Calculations on an antiparallel ZrSe2 homobilayer with the stacking sequence AbC AcB (1 GPa out-of-plane compression, bottom-to-top site notation, anions capitalized) with rev-vdW-DF2 with spin-orbit coupling (remark: not checked against measurements) yield a valence band maximum at the Γ point with respect to the top-surface vacuum level of -5.494 eV, a layer-resolved VBM weight (layer 1, numbered bottom to top) of 76 %, a layer-resolved VBM weight (layer 2, numbered bottom to top) of 24 %, a conduction band minimum at M relative to the top vacuum level of -5.326 eV, a share of the CBM partial charge density in layer 1 from the bottom of 2 % and a share of the CBM partial charge density in layer 2 from the bottom of 98 %.
Calculations on a bilayer of α-In2Se3 (fourfold side down) on α-In2Se3 (fourfold side up) in AcBbA BcCaB stacking (sites lettered from the bottom, anions in capitals) with optB86b-vdW (remark: not checked against measurements; a layer's own planes slip at some shifts, so it may keep its form only by symmetry) yield a VB edge position relative to E_vac on the upper side of -6.437 eV and an E_C − E_vac,top of -5.947 eV.
With optB86b-vdW, we obtain for a 5-layer stack of BN in Ab Bc Cb Ba Ab stacking (sites lettered from the bottom, anions in capitals) (remark: not checked against measurements) a VB edge position relative to E_vac on the upper side of -5.717 eV and an E_C − E_vac,top of -1.700 eV.
Calculations on a stack of MoSe2, WSe2 and WSe2 (bottom to top) in AbA BcB CbC stacking (sites lettered from the bottom, anions in capitals, strained to a common lattice) with optB86b-vdW (remark: not checked against measurements) yield a VB edge position relative to E_vac on the upper side of -5.121 eV and an E_C − E_vac,top of -4.045 eV.
With rev-vdW-DF2, we obtain for 4-layer WS2 with AbA CaC BcB CbC stacking (atomic planes listed from the bottom, A/B/C for anions and a/b/c for cations) (remark: not checked against measurements) a VB edge position relative to E_vac on the upper side of -5.337 eV and an E_C − E_vac,top of -4.239 eV.
Calculations on a parallel bilayer of ZrS2 on H-MoTe2 in AbA BcA stacking (atomic planes listed from the bottom, A/B/C for anions, layers strained to share one in-plane unit cell) with optB86b-vdW (remark: not checked against measurements; rough, as the gap is nearly or fully closed) yield a VB edge position relative to E_vac on the upper side of -5.572 eV and an E_C − E_vac,top of -5.579 eV.
With r2SCAN+rVV10, we obtain for a rhombohedral-stacked MoS2 bilayer in the AbA BcB configuration (4 GPa out-of-plane compression, bottom-to-top site notation, anions capitalized) (remark: not checked against measurements) a valence band maximum at the Γ point with respect to the top-surface vacuum level of -5.484 eV, a layer-resolved VBM weight (layer 1, numbered bottom to top) of 46 %, a layer-resolved VBM weight (layer 2, numbered bottom to top) of 55 %, an E_CBM(K) − E_vac (top side) of -4.527 eV, a share of the CBM partial charge density in layer 1 from the bottom of 100 % and a share of the CBM partial charge density in layer 2 from the bottom of 0.00 %.
Calculations on monolayer MoSe2 capped with one layer of H-WSTe (inner Te, central W, outer S) in the AbA CbC arrangement (atomic planes listed from the bottom, A/B/C for anions, layers strained to share one in-plane unit cell) with optB86b-vdW (remark: not checked against measurements) yield a VB edge position relative to E_vac on the upper side of -5.975 eV and an E_C − E_vac,top of -5.296 eV.
With r2SCAN+rVV10, we obtain for a parallel bilayer of GaS on H-MoTe2 in AbA BccB stacking (sites lettered from the bottom, anions in capitals, strained to a common lattice) (remark: not checked against measurements) an absolute K-point VBM position (referenced to the vacuum above) of -5.102 eV, a layer-resolved VBM weight (layer 1, numbered bottom to top) of 100 %, a layer-resolved VBM weight (layer 2, numbered bottom to top) of 0.00 %, an E_CBM(K) − E_vac (top side) of -3.960 eV, a share of the CBM partial charge density in layer 1 from the bottom of 100 % and a share of the CBM partial charge density in layer 2 from the bottom of 0.00 %.
Calculations on an antiparallel bilayer of H-WTe2 on H-MoTe2 in AbA CbC stacking (sites lettered from the bottom, anions in capitals, strained to a common lattice) with HSE06 on r2SCAN+rVV10 geometries (remark: not checked against measurements) yield an absolute K-point VBM position (referenced to the vacuum above) of -4.994 eV, a layer-resolved VBM weight (layer 1, numbered bottom to top) of 1 %, a layer-resolved VBM weight (layer 2, numbered bottom to top) of 99 %, an E_CBM(K) − E_vac (top side) of -3.674 eV, a share of the CBM partial charge density in layer 1 from the bottom of 100 % and a share of the CBM partial charge density in layer 2 from the bottom of 0.00 %.
With HSE06 on r2SCAN+rVV10 geometries, we obtain for the AbbA BccB stacking configuration of a parallel InSe bilayer (atomic planes listed from the bottom, A/B/C for anions and a/b/c for cations) (remark: not checked against measurements) an energy of the top of the valence band measured from the vacuum level on the upper side, at 0.15 of the distance from Γ to K of -6.158 eV, a layer-resolved VBM weight (layer 1, numbered bottom to top) of 50 %, a layer-resolved VBM weight (layer 2, numbered bottom to top) of 50 %, an E_CBM(Γ) − E_vac (top side) of -4.288 eV, a share of the CBM partial charge density in layer 1 from the bottom of 48 % and a share of the CBM partial charge density in layer 2 from the bottom of 52 %.
Calculations on a bilayer of α-In2Se3-type In2S3 (fourfold side down) in AbBcA BcCaB stacking (atomic planes listed from the bottom, A/B/C for anions and a/b/c for cations) with rev-vdW-DF2 (remark: not checked against measurements; rough, as the gap is nearly or fully closed; a layer's own planes slip at some shifts, so it may keep its form only by symmetry) yield a VB edge position relative to E_vac on the upper side of -7.190 eV and an E_C − E_vac,top of -7.184 eV.
With optB86b-vdW, we obtain for a stack of MoS2, WS2 and WS2 (bottom to top) in AbA BcB CbC stacking (atomic planes listed from the bottom, A/B/C for anions, layers strained to share one in-plane unit cell) (remark: not checked against measurements) a VB edge position relative to E_vac on the upper side of -5.435 eV and an E_C − E_vac,top of -4.400 eV.
Calculations on 1L-GeSe in the SnS-type phase (ε_xx = ε_yy = -2%, geometry optimized from a polar structure) with DFT-LDA (remark: not checked against measurements) yield a VB edge position relative to E_vac on the upper side of -4.051 eV and an E_C − E_vac,top of -3.577 eV.
Calculations on a rhombohedral-stacked WSe2 bilayer in the AbA BcB configuration (atomic planes listed from the bottom, A/B/C for anions and a/b/c for cations) with DFT-LDA (remark: not checked against measurements) yield a VB edge position relative to E_vac on the upper side of -5.252 eV and an E_C − E_vac,top of -3.954 eV.
With DFT (PBEsol), we obtain for single-layer Ga2Se3 with an α-In2Se3-type structure (relaxed from a polar start, fourfold metal below and sixfold above) (remark: not checked against measurements) a VB edge position relative to E_vac on the upper side of -6.016 eV and an E_C − E_vac,top of -5.005 eV.
With optB86b-vdW, we obtain for an antiparallel bilayer of HfS2 in AbC AcB stacking (at -4% biaxial strain, sites lettered from the bottom, anions in capitals) (remark: not checked against measurements) a VB edge position relative to E_vac on the upper side of -6.020 eV and an E_C − E_vac,top of -5.500 eV.
With HSE06 on r2SCAN+rVV10 geometries, we obtain for a bilayer of WSSe (S-W-Se from the bottom) on WSSe (Se-W-S from the bottom) in AbA BaB stacking (sites lettered from the bottom, anions in capitals) (remark: not checked against measurements) a valence band maximum at the Γ point with respect to the top-surface vacuum level of -4.972 eV, a layer-resolved VBM weight (layer 1, numbered bottom to top) of 50 %, a layer-resolved VBM weight (layer 2, numbered bottom to top) of 50 %, an E_CBM(K) − E_vac (top side) of -3.263 eV, a share of the CBM partial charge density in layer 1 from the bottom of 50 % and a share of the CBM partial charge density in layer 2 from the bottom of 50 %.
Calculations on an antiparallel PtS2 homobilayer with the stacking sequence AbC AcB (-4% equibiaxial strain, bottom-up stacking notation, uppercase anions) with DFT-LDA (remark: not checked against measurements) yield a VB edge position relative to E_vac on the upper side of -5.844 eV and an E_C − E_vac,top of -4.889 eV.
With rev-vdW-DF2 with spin-orbit coupling, we obtain for a 4-layer stack of H-MoTe2 in AbA BcB CbC BcB stacking (atomic planes listed from the bottom, A/B/C for anions and a/b/c for cations) (remark: not checked against measurements) an absolute K-point VBM position (referenced to the vacuum above) of -4.943 eV, a layer-resolved VBM weight (layer 1, numbered bottom to top) of 1 %, a layer-resolved VBM weight (layer 2, numbered bottom to top) of 43 %, a layer-resolved VBM weight (layer 3, numbered bottom to top) of 10 %, a layer-resolved VBM weight (layer 4, numbered bottom to top) of 46 % and a conduction band minimum at 0.60 of the way along Γ–K relative to the top vacuum level of -4.160 eV.
With rev-vdW-DF2 with spin-orbit coupling, we obtain for a bilayer of GaSe-type Ga2SSe (Se-Ga-Ga-S from the bottom) on H-MoTe2 in AbA CbbC stacking (atomic planes listed from the bottom, A/B/C for anions, layers strained to share one in-plane unit cell) (remark: not checked against measurements) an absolute K-point VBM position (referenced to the vacuum above) of -5.265 eV, a layer-resolved VBM weight (layer 1, numbered bottom to top) of 100 %, a layer-resolved VBM weight (layer 2, numbered bottom to top) of 0.00 %, an E_CBM(K) − E_vac (top side) of -4.437 eV, a share of the CBM partial charge density in layer 1 from the bottom of 100 % and a share of the CBM partial charge density in layer 2 from the bottom of 0.00 %.
With optB86b-vdW, we obtain for a heterostructure of GaSe-type monolayer GaTe on polar monolayer α-In2Se3 (1×1 on 1×1 cells, the polar layer strained to fit, the polar layer's dipole towards GaSe-type GaTe, which lies on its fourfold side) (remark: not checked against measurements) a VB edge position relative to E_vac on the upper side of -5.201 eV and an E_C − E_vac,top of -4.340 eV.
Calculations on CuInP2S6 (monolayer, structure type CuInP2S6) (biaxial strain ε = +1%, optimized from a polar starting geometry, P↑) with HSE06 on r2SCAN+rVV10 geometries (remark: not checked against measurements) yield an absolute K-point VBM position (referenced to the vacuum above) of -6.566 eV and an E_CBM(Γ) − E_vac (top side) of -3.840 eV.
Calculations on monolayer WSe2 capped with one layer of H-WSTe (inner S, central W, outer Te) in the AbA CbC arrangement (atomic planes listed from the bottom, A/B/C for anions, layers strained to share one in-plane unit cell) with DFT-LDA (remark: not checked against measurements) yield a VB edge position relative to E_vac on the upper side of -3.838 eV and an E_C − E_vac,top of -3.305 eV.